crystal, system, method, remark, ¹¹⁵In NMR quadrupolar coupling parameter C_Q [MHz], asymmetry parameter of the nuclear quadrupole interaction
amorphous InGaZnO4 (cooled at 270 K/ps), "In atom (neighbours O at 2.13, 2.13, 2.20 and 2.30 Å; H at 1.72 Å; nearest metal Zn at 3.19 Å; 1.72 Å from the defect) at interstitial H (charge -1; as H on metal; nearest metals In at 1.7 Å, Zn at 3.0 Å, Ga at 3.2 Å, Zn at 3.4 Å and Zn at 3.5 Å)", HSE06 on r2SCAN geometries, "such values missed their lab check, which had only other elements; a learned potential made the glass; usually not the lowest form at this charge", -366, 0.84